At the LAK ΔSCF on r2SCAN geometries level, an In atom (neighbours O at 2.02, 2.07, 2.26 and 2.27 Å; H at 1.79 Å; nearest metal Zn at 3.31 Å; 1.79 Å from the defect) at an O vacancy holding two H (charge +2; as one H on metal and a hydroxyl; the missing O was bonded to 2 In, 1 Ga and 1 Zn; nearest metals In at 2.2 Å, Zn at 2.2 Å, In at 2.3 Å, Ga at 2.3 Å and In at 3.4 Å) in a-In–Ga–Zn–O with cation ratio In:Ga:Zn = 5:1:3 (remark: not checked against measurements; a learned potential made the glass; without the cell's charged background, about 0.2 eV higher per unit of positive charge) shows an In 3d core-level shift (CLS) from the mean In binding energy in the pristine film of 0.13 eV.
At the LAK ΔSCF on r2SCAN geometries level, an In atom (neighbours O at 2.13, 2.15, 2.18, 2.36 and 2.41 Å; H at 1.84 Å; nearest metal In at 3.00 Å; 1.84 Å from the defect) at an O vacancy holding one H (charge -1; as H on metal; the missing O was bonded to 3 In; nearest metals In at 1.8 Å, In at 2.2 Å, In at 2.2 Å, In at 2.9 Å and In at 3.6 Å) in amorphous In-Ga-Zn oxide (In:Ga:Zn = 10:1:1) (remark: not checked against measurements; a learned potential made the glass; it may ionize in a larger cell; metals trap two of the electrons, and in HSE06 such forms are almost never as stable as charge +1; without the cell's charged background, about 0.2 eV higher per unit of positive charge) shows an In 3d core-level shift (CLS) from the mean In binding energy in the pristine film of 0.06 eV.
At the HSE06 ΔSCF on r2SCAN geometries level, an In atom (with a share of the trapped electrons; neighbours O at 2.20, 2.22, 2.26, 2.30 and 2.43 Å; nearest metal Ga at 2.76 Å; 2.92 Å from the defect) at interstitial H (charge -1; as a hydroxyl; nearest metals Ga at 2.4 Å, Zn at 2.4 Å, Ga at 2.5 Å, Ga at 2.5 Å and In at 2.8 Å) in amorphous In-Ga-Zn oxide (In:Ga:Zn = 1:4:1) (remark: not checked against measurements; a learned potential made the glass; metals trap two of the electrons, and in HSE06 such forms are almost never as stable as charge +1; without the cell's charged background, about 0.2 eV higher per unit of positive charge) shows an In 3d core-level shift (CLS) from the mean In binding energy in the pristine film of -0.40 eV.
At the r2SCAN ΔSCF level, an In atom (neighbours O at 2.09, 2.16, 2.18, 2.18, 2.19 and 2.48 Å; nearest metal Ga at 3.12 Å) in amorphous In-Ga-Zn oxide (In:Ga:Zn = 2:3:1) (defect-free, quenched sample 7) (remark: not checked against measurements; a learned potential made the glass) shows an In 3d core-level shift (CLS) from the mean In binding energy in the pristine film of 0.09 eV.